Computed values

Calculations on Y₃GaN₄ (space group R3̄m) with LDA (remark: doubtful: it includes the strain energy of another functional's geometry) yield an energy of formation of -1.83 eV/atom.